DFT results

We ran DFT-r2SCAN on ZrSbH in P-6m2 and found that its absolute value of the nuclear quadrupole coupling constant of antimony is 10.8 MHz, its highest ν_NQR(Sb) is 3.23 MHz, its Vzz(H) is -0.47 ×10²¹ V/m², its (Vxx − Vyy)/Vzz at the H site is 0.00, its absolute value of the nuclear quadrupole coupling constant of hydrogen is 0.032 MHz and its highest ν_NQR(H) is 0.024 MHz.

When BaSr2CaCu in P4/mmm is calculated with DFT-r2SCAN, the absolute value of the nuclear quadrupole coupling constant of strontium is 37.7 MHz, the highest ν_NQR(Sr) is 6.25 MHz, the Vzz(Ca) is -0.18 ×10²¹ V/m², the (Vxx − Vyy)/Vzz at the Ca site is 0.00, the absolute value of the nuclear quadrupole coupling constant of calcium is 0.179 MHz and the highest ν_NQR(Ca) is 0.038 MHz.